Calculated properties

threefold-coordinated As with a dangling bond, bonded to one As, one Ga and one In, near the interface of Al$_{2}$O$_{3}$ on the As-terminated In$_{0.5}$Ga$_{0.5}$As(001) surface, 1.3 Å into the In0.5Ga0.5As from interface 1, the upper As-terminated (001) face of In0.5Ga0.5As against Al2O3, total charge 0, reaction: As-H → bare As + H in a nearby bond | HSE06 (remark: one path at one site in one model; the bonds that change differ from those named; not checked against measurements) | reaction energy 0.44 eV
HfO$_{2}$:(In,Nb) in the polar Pca2₁ phase, on 3.12% and 3.12% of cation sites respectively, stress-free, one quasi-random Hf30InNbO64 cell, uniform polarization reversal through the tetragonal structure | PBEsol (remark: not checked against measurements) | ferroelectric switching barrier 73.6 meV per formula unit | energy of the switched state relative to the initial state, with the dopant sites unchanged -0.7 meV per formula unit | spontaneous polarisation along c, taken as half the switched charge 54.3 μC/cm2
gas-phase reaction TaF5(thf) → TaF5 + THF, thf: tetrahydrofuran | ωB97M(2)//PBE0-D3(BJ) (remark: not checked against measurements) | bond dissociation enthalpy (BDE) at 298 K 128.5 kJ mol⁻¹
amorphous Si2N2O with 1.7 NH2, 3.4 OH and 3.4 NH per nm², reaction N-H* + SiH3Cl → N-SiH3* + HCl, 1.18 nm² cell | HSE06-D3(BJ)//r2SCAN+rVV10 (remark: not checked against measurements; its edge-sharing tetrahedra may be unusually reactive; one patch of a glass that a learned potential made; the adsorbed by-product has given its proton to another atom; the slab has a lower form) | adsorbed-product state energy with respect to the isolated reactants -0.62 eV | energy cost of desorbing the volatile by-product 0.95 eV
a-Si$_{3}$N$_{4}$ slab terminated by NH$_{2}$ (4.3 nm⁻²) and NH (4.3 nm⁻²), MoCl5 adsorbed on a full inhibitor layer of hexafluoroacetylacetone (enol) (bound by Hhfac + NH2* → C5HO2F6* + NH3; 1.7 per nm²), 1.16 nm² cell | r2SCAN+rVV10 (remark: one patch of a glass that a learned potential made; the slab has a lower form) | minimum Cl(molecule)–H(surface) distance 2.66 Å | height of the precursor Mo atom above the topmost heavy atom of the undisturbed layer -0.4 Å | Q$_{Bader}$(adsorbate) -0.20 e
IrO2 (P42/mnm), r2SCAN structure | r2SCAN+SOC + Boltzmann transport with a constant mean free path (remark: not checked against measurements) | transverse orbital magnetoresistance Δρ/ρ at Bλ = 100 T nm (averaged over three axes) 0.70 % | transverse orbital magnetoresistance Δρ/ρ at Bλ = 1000 T nm (averaged over three axes) 25 % | longitudinal Lorentz-force magnetoresistance Δρ/ρ$_{0}$ (three-axis mean, B × mean free path = 100 T nm) 0.15 % | longitudinal Lorentz-force magnetoresistance Δρ/ρ$_{0}$ (three-axis mean, B × mean free path = 1000 T nm) 6.1 %
CoSi (P2$_{1}$3, cubic), V_Si–O complex, O next to 1 Si and 3 Co | r2SCAN+rVV10 on rescaled r2SCAN geometries (remark: not checked against measurements) | vacancy trapping energy of interstitial oxygen neglecting zero-point energy (positive when trapping is favorable) 2.16 eV | zero-point-corrected vacancy binding energy E$_{bind}$ of interstitial O (ZPE from r2SCAN, positive when binding is favorable) 2.18 eV
Si (Fd$\bar{3}$m, cubic), primary knock-on silicon atom, bonded to 4 Si, 144-atom cell at 0 K, kicked about 3° off [100], 52° from pointing at a bonded neighbour, on a line that passes 1.9 Å from the Si atom 1.4 Å ahead, one trajectory after a recoil of 15.7 eV | PBEsol on r2SCAN geometries (remark: not checked against measurements) | highest potential energy of any trajectory frame, referenced to the ideal crystal 11.95 eV
Ir–CF$_{3}$C(O)CC(CF$_{3}$)O bond cleavage in adsorbed Ir(CF$_{3}$C(O)CC(CF$_{3}$)O) on Ir(211), with both fragments staying adsorbed | optB88-vdW//rev-vdW-DF2 (remark: this method puts whole depositions too far uphill) | surface reaction energy ΔE, each adsorbate in its own cell -0.06 eV
free-standing (011) slab of polar orthorhombic (Pca21) Hf$_{0.5}$Zr$_{0.5}$O$_{2}$ with 12 cation layers, polar axis c, Hf and Zr in alternate planes, with 1 × (F⁻ added on the positive face and O replaced by F on the negative face) per 37 Å² cell | r2SCAN+rVV10 (remark: not checked against measurements) | average Bader charge per cation in cation layer 1 from the P+ surface 2.63 e | average Bader charge per cation in cation layer 2 from the P+ surface 2.65 e | average Bader charge per cation in cation layer 3 from the P+ surface 2.66 e | average Bader charge per cation in cation layer 4 from the P+ surface 2.67 e | average Bader charge per cation in cation layer 5 from the P+ surface 2.67 e | average Bader charge per cation in cation layer 6 from the P+ surface 2.67 e
thermal ALD of Mo on Mo(321) from MoO2I2, then SiH4, doses: 10 Pa for 2 s then 100 Pa for 10 s, with 5 s purges | a mean-field microkinetic model on r2SCAN+rVV10//rev-vdW-DF2 (worse than guessing on published processes) (remark: this model missed its lab check; every site acts as a step edge in the model; some by-products' volatility is assumed; saturation is unsure, as dense layers rebuild the surface; no growth of Mo, with solid SiO2 favoured; that may be false, as this functional puts deposition too far uphill; the precursor alone deposits more if its residues can form a compound) | net Mo growth per cycle at 300 °C 0.00 atoms/nm²
P42/nmc tetragonal ZrO$_{2}$, Ba on 6.25% of cation sites, compensating O vacancies on 3.12% of O sites, clamped to the polar phase's (111) plane at +2% biaxial strain, in its own lowest orientation, one quasi-random Zr30Ba2O62 cell | r2SCAN+rVV10 (remark: the tetragonal cell is distorted, and is tetragonal only on average) | unit-cell volume per cation site 34.98 Å³ | σ$_{in}$-plane, mean (+ tensile, − compressive) 4.5 GPa
F2 adsorbed on bare Ge(100), with buckled dimers (p(2×2)), coverage 0.78 per nm², reacted: split into 2 × F (on Ge), 1 F-F bond opened | rev-vdW-DF2//r2SCAN+rVV10 (remark: the same calculation in r2SCAN+rVV10 missed its lab check) | reaction energy for chemisorption from the gas, with reaction at the surface (negative = exothermic) -7.08 eV
amorphous In-Ga-Zn oxide (In:Ga:Zn = 2:1:1), O atom (neighbours Ga at 1.84 Å (which has 4 O), Zn at 1.94 Å (3 O), In at 2.10 Å (6 O); 2.87 Å from the defect) at interstitial H (charge -1; as H on metal; nearest metals Zn at 1.6 Å, Zn at 1.7 Å, In at 2.6 Å, Ga at 2.9 Å and Zn at 3.2 Å) | HSE06 on r2SCAN geometries (remark: such values missed their lab check; a learned potential made the glass; usually not the lowest form at this charge; includes a lasting rearrangement of the glass; the sign means little, as η is near 1) | C_Q(¹⁷O) 4.44 MHz | EFG asymmetry parameter η 0.95
amorphous multicomponent oxide with In, Ga and Zn cations in a mole ratio of 4:2:3, O atom (bonded to 3 In; 3.10 Å from the defect) at interstitial H (charge -1; as H on metal; nearest metals In at 1.9 Å, In at 2.1 Å, In at 3.0 Å, Zn at 3.3 Å and Ga at 3.6 Å) | HSE06 on r2SCAN geometries (remark: such values missed their lab check; a learned potential made the glass; usually not the lowest form at this charge) | C_Q(¹⁷O) 5.37 MHz
gas-phase abstraction Ni(EtCp)2 + H → Ni(cyclo[C(CHCH3)CHCHCHCH])(EtCp) + H2 | ωB97M-V//ωB97X-D3(BJ) | κ$_{Eckart}$ (highest TS, 100 °C) 3.2 | κ$_{Eckart}$ (highest TS, 200 °C) 2 | κ$_{Eckart}$ (highest TS, 300 °C) 1.6 | κ$_{Eckart}$ (highest TS, 400 °C) 1.4
the reaction SiF3I* → SiF3* + I* on Si-terminated Mo3Si(110) | RPBE//rev-vdW-DF2 (remark: not checked against measurements) | surface reaction energy ΔE, each adsorbate in its own cell -0.96 eV
amorphous InGaZnO4 of low density (5.24 g/cm³), O atom (neighbours Ga at 1.84 Å (which has 4 O), Ga at 1.88 Å (3 O), In at 2.07 Å (5 O); 2.97 Å from the defect) at an O vacancy (charge 0; the missing O was bonded to 1 In, 1 Ga and 1 Zn; nearest metals Ga at 1.5 Å, Zn at 1.7 Å, In at 2.3 Å, Zn at 3.0 Å and Zn at 3.2 Å) | r2SCAN ΔSCF (remark: not checked against measurements; a learned potential made the glass; the structure isn't a minimum in HSE06) | O 1s core-level shift (CLS) from the mean O binding energy in the pristine film 0.43 eV
polar orthorhombic (Pca21) HfO2 with Al on 6.25% of the cation sites and compensating vacancies on 1.56% of the O sites, (001) film at -2% biaxial strain, one quasi-random Hf30Al2O63 cell, uniform polarization reversal with oxygen crossing the cation planes, through Pbcm | LDA (remark: not checked against measurements) | ferroelectric switching barrier 130.6 meV per formula unit | energy of the switched state relative to the initial state, with the dopant sites unchanged 14.5 meV per formula unit | spontaneous polarisation along c, taken as half the switched charge 70.8 μC/cm2
amorphous multicomponent oxide with In, Ga and Zn cations in a mole ratio of 10:1:1, In atom (bonded to 6 O at 2.11 to 2.32 Å), defect-free, quenched sample 2 | LAK on r2SCAN geometries (remark: such values missed their lab check, which had only other elements; a learned potential made the glass; the sign means little, as η is near 1) | ¹¹⁵In nuclear quadrupole coupling constant (C_Q) -152 MHz
bond scission of adsorbed CH$_{3}$C(C)CHC(CH$_{3}$)CH$_{2}$O that gives CH$_{3}$C(C)CHC(CH$_{3}$)CHO* and H* on ruthenium (10$\bar{1}$1) | harmonic transition-state theory on rev-vdW-DF2 (remark: this method missed its lab check on barriers) | log10 of the forward rate coefficient in s⁻¹ at 200 °C 8.7 | log10 of the forward rate coefficient in s⁻¹ at 300 °C 9.6 | log10 of the forward rate coefficient in s⁻¹ at 400 °C 10.2 | log10(k$_{rev}$/s⁻¹) at 300 °C, per site at unit coverages 1.1
(Mg, Ta)-codoped w-AlN with Mg on 25% and Ta on 12.5% of cation sites, (0001) film at 0% biaxial strain, one quasi-random Al30Mg12Ta6N48 cell | LDA (remark: not checked against measurements) | lattice constant a 3.201 Å | cell length c 5.002 Å
otherwise clean GaN(10$\bar{1}$0) surface, reaction CH3* + H* → CH4(g) (recombinative desorption) at two top atoms that surface each other across a trough (Ga-CH3 and N-H), 1.32 nm² cell | RPBE//r2SCAN+rVV10 (remark: not checked against measurements) | energy change of reaction, final state = separated products 0.57 eV | ΔE(ads. products), pre-desorption reaction energy 0.69 eV | energy needed to release the adsorbed product into the gas phase -0.11 eV
gaseous GaMe3(OMe2), name: (dimethyl ether)trimethylgallium | ωB97X-D3(BJ) | distance between the central Ga atom and a coordinating C atom 1.986 Å | Ga–O interatomic distance 2.197 Å | smallest C–Ga–C valence angle 118 degrees | largest C–Ga–C bond angle 119 degrees | narrowest C–Ga–O angle 97 degrees | largest ∠C–Ga–O 98 degrees
aqueous [RuF4(H2O)2] complex, triplet state, octahedral geometry | ωB97M-V/SMD//B3LYP-D4 with no outer waters | Ru IAO atomic charge 1.89 e | mean IAO ligand charge ⟨q(F)⟩ -0.59 e | mean net charge per inner-sphere water molecule in the intrinsic atomic orbital basis 0.23 e | most positive H atomic charge (IAO) 0.456 e | net spin population (α − β) on Ru 1.67
dissociative electron capture by gaseous FeH$_{2}$(CO) to give FeH(CO)⁻ and atomic hydrogen | PBE0-D3(BJ)//ωB97X-D3(BJ) (remark: not checked against measurements; a ground state's spin is unsure) | thermodynamic threshold (T = 0 K) 0.88 eV
SiCl$_{4}$ precursor or reactant on an unpassivated monoclinic ZrO$_{2}$(001) surface, coverage 0.93 per nm², intact | r2SCAN+rVV10 (remark: the surface is metastable, as it has a lower form; at best metastable, as a reacted form is lower in r2SCAN+rVV10) | adsorption-induced deformation energy of the surface 1.28 eV | adsorbate distortion energy 2.69 eV | interaction energy (E$_{int}$) of the distorted fragments, adsorbate and surface -5.74 eV | nonlocal vdW term of the adsorption energy -0.51 eV | zero-point energy change upon adsorption (ΔZPE) 0.03 eV | top harmonic vibrational wavenumber of the adsorbate 805 1/cm
Mo$_{2}$SbS$_{2}$ (P2$_{1}$/m, monoclinic), r2SCAN structure, axes b < a < c | r2SCAN + Boltzmann transport with a constant mean free path (remark: this method missed its lab check; so anisotropic that a polycrystal's value can lie far from the mean) | Hall carrier density at 295 K from the absolute value of the average Hall coefficient 1.48 ×10²² cm⁻³ | Hall mobility per nm of mean free path at 295 K 1.51 cm²/Vs
Pd$_{2}$Al$_{3}$ (P$\bar{3}$m1, trigonal), aluminum monovacancy, site of multiplicity 1 and symmetry -3m. | RPBE + dilute-defect thermodynamics (remark: the same calculation in r2SCAN missed its lab check on diffusion in compounds) | Arrhenius formation energy at 300 °C at exact stoichiometry 1.69 eV | effective formation energy at 300 °C with 0.2 at.% excess Al 1.89 eV | effective formation energy at 300 °C with 0.2 at.% excess Pd 1.35 eV
rutile TiO$_{2}$ with 2 Al_Ti and 1 V_O per 16-f.u. cell, lowest arrangement found, (100) film clamped to the lattice of RuO2, space group P1, the ideal rutile cell's axes | PBEsol on r2SCAN+rVV10 geometries (remark: not checked against measurements; the rutile cell can't hold a distortion that may lower it) | site-averaged aa component of the Al Born effective charge tensor 4.01 e | mean Born effective charge Z*$_{bb}$ of Al 3.99 e | average dynamical effective charge of aluminum in the c direction 3.53 e | site-averaged aa component of the Ti Born effective charge tensor 5.60 e | mean Born effective charge Z*$_{bb}$ of Ti 5.54 e | average dynamical effective charge of titanium in the c direction 6.38 e
aqueous cleavage of the Si-O bond of SiF-O at a corner of the cage Si4O6, whose other corners bear H (a cluster model of SiO2) by H3PO4, 3 further explicit waters, etchant at 1 mol/L, associative path | ωB97M-V/C-PCM//B3LYP-D4 (remark: this method missed its lab check) | ΔG(isolated reactants → Si–O cleavage TS4) at 25 °C 25.4 kJ mol⁻¹ | ΔG of the product complex vs. separated reactants (25 °C) -61.2 kJ mol⁻¹
glassy AlN, reaction Al-N + HF → Al-F + H-N of one molecule with one Al-N bond, at one 1.9 Å bond picked as typical, with the attacked Al bonded to 4 N, and the leaving N to 4 Al at angles of 112°, 116° and 121° to the bond | r2SCAN+rVV10 (remark: this method missed its lab check on reaction energies; a learned potential made the glass; other bonds change too; the search is unsure in glasses with a metal; the molecule falls apart with no barrier; the attacked bond doesn't fully break) | ΔE$_{r}$ with respect to the isolated gas molecule and the empty glass host (exothermic if < 0) 0.24 eV